DFT results

Formula, Symmetry, Case, Functional, Remark, C_Q(⁴⁷Ti) [MHz], Atomic spin population (Voronoi partitioning) [electrons]
rutile titanium(IV) oxide, P4_2/mnm, "V_Ti center, charge -1, spin 1/2, about C1 symmetry, nucleus: Ti with 6 O at 1.80 to 2.37 Å, 3.23 Å from the atom with the most spin", r2SCAN on HSE06 geometries, this charge is never the stable one; the state is in doubt, 30.5, -0.001